Calculated properties

Task: estimate the optB88-vdW result for Rb2YScS4 in P-3m1.
Answer: atomic volume 25.8 Å3/atom

Task: estimate the hybrid DFT (HSE06) result for Li₄ZrS₄ in I4̄2m, No. 121.
Answer: atomic volume 22.0 Å3/atom